{"compound": "CdPb2SnS4", "space_group": "C2/m", "method": "DFT (PBEsol)", "energy of formation [eV/atom]": -0.53}
{"compound": "C₁₂H₁₂Cl₄N₂Ni", "space_group": "#2", "method": "rVV10", "energy of formation [eV/atom]": -0.26}
{"compound": "La2Al2Ge", "space_group": "Cmcm", "method": "LAK", "remark": "doubtful: it includes the strain energy of another functional's geometry", "energy of formation [eV/atom]": -0.70}
{"compound": "Mg2Hg3SeSTe3", "space_group": "C2221", "method": "PET-OMAD-S+D3(BJ) (machine-learned potential)", "energy of formation [eV/atom]": -0.37}
{"compound": "HfZr₃SiO₁₀", "space_group": "#160", "method": "r2SCAN meta-GGA", "energy of formation [eV/atom]": -3.34}
{"compound": "Ta₂Pd₄Au₃", "space_group": "#12", "method": "DFT-LDA", "remark": "doubtful: it includes the strain energy of another functional's geometry", "energy of formation [eV/atom]": -0.36}
{"compound": "SnReTe₄", "space_group": "#12", "method": "DFT (PBEsol)", "remark": "doubtful: it includes the strain energy of another functional's geometry", "energy of formation [eV/atom]": 0.11}
{"compound": "Cu3AsS4", "space_group": "P-43m", "method": "TM", "remark": "doubtful: it includes the strain energy of another functional's geometry", "energy of formation [eV/atom]": -0.15, "experiment": "Cu3AsS4 (phase not stated): formation enthalpy = -172.2 kJ/mol (298 K, EMF)"}
{"compound": "Au₅Ga₃", "space_group": "#123", "method": "DFT (PBEsol)", "energy of formation [eV/atom]": -0.14}
{"compound": "HfTiCSi", "space_group": "#160", "method": "TPSS", "remark": "doubtful: it includes the strain energy of another functional's geometry", "energy of formation [eV/atom]": -0.77}
{"compound": "Au₅Pd₂Zn", "space_group": "#139", "method": "HSE06 hybrid DFT", "remark": "doubtful: it includes the strain energy of another functional's geometry", "energy of formation [eV/atom]": -0.17}
{"compound": "Ba₆Au₃Sb₂As", "space_group": "#12", "system": "C2/m configuration", "method": "PET-OMat-S (machine-learned potential)", "energy of formation [eV/atom]": -0.94}
{"compound": "BaSrHgPb", "space_group": "F-43m", "method": "PET-OMAD-S (machine-learned potential)", "energy of formation [eV/atom]": -0.61}
{"compound": "Na₂LuScTe₄", "space_group": "#10", "method": "DFT (PBEsol)", "energy of formation [eV/atom]": -1.20}
{"compound": "TaTiSe₄", "space_group": "#164", "method": "r²SCAN+D3(BJ)", "energy of formation [eV/atom]": -1.11}
{"compound": "MoOF₄", "space_group": "#15", "method": "HSE06 hybrid DFT", "remark": "doubtful: it includes the strain energy of another functional's geometry", "energy of formation [eV/atom]": -2.45, "experiment": "MoOF4 (P21/c): formation enthalpy = -1380 kJ/mol, or -2.384 eV/atom (298 K)"}